Within vdW-DF-cx, the (110) facet of Co3Ni (space group P4/mmm) (3.4 Å film) is found to have a calculated E_gap of 0.00 eV.
Within PBE+D3(BJ), As substituting for Se (site 2 of 3) in Ga4TeSe3 (space group P3m1) (16.7% As) (remark: doubtful) is found to have a net spin magnetization integrated over the cell of 0.110 μ_B and a maximum spin magnetic moment on a single atom of 0.047 μ_B.